Simulation summary

r²SCAN+rVV10 gives a free-standing (110) film of 12 cation layers cut from tetragonal (P42/nmc) Hf0.5Zr0.5O2 (indexed on a 3.6 × 3.6 × 5.2 Å cell, Hf and Zr in alternate planes, bare) (remark: not checked against measurements; it may have no barrier to the lower form; only metastable) a surface stress component parallel to the 5.06 Å lattice vector (positive = tensile) of 1.65 N/m, a transverse surface stress (90° to the 5.06 Å cell axis, tensile > 0) of 6.06 N/m and a shear surface stress along the 5.06 Å cell edge (absolute value) of 0.04 N/m.